DFT results

- bare W(110) surface, C atom (bonded to H, 2 C and Ru, and to W of the surface) of intact adsorbed Ru(EtCp)2, coverage 0.88 × 10¹⁴ cm⁻²: r²SCAN+rVV10 (remark: partly dissociated, with a bond stretched by over 18%) bonded C–H distance 1.09 angstrom, shortest C-C bond distance 1.54 angstrom, maximum bond distance r_max(C–C) 1.56 angstrom, bonded C–Ru distance 2.29 angstrom, length of the C-W bond to the substrate 2.26 angstrom, vertical offset Δz from the highest non-H atom of the pre-adsorption surface 2.3 angstrom
- dried a-SiO2 slab with a free OH coverage of 1.4 nm⁻² and strained Si exposed at the surface, C atom (bonded to 3 H and C; one of 4 alike) of intact adsorbed Zr(NEtMe)4, coverage 0.69 × 10¹⁴ cm⁻²: r²SCAN+rVV10 (remark: one small patch, and a learned potential made the glass; the surface is metastable, as it has a lower form; at best metastable, as a reacted form is lower) bonded C–H distance 1.09 angstrom, C–C bond length 1.51 angstrom, vertical offset Δz from the highest non-H atom of the pre-adsorption surface 0.7 angstrom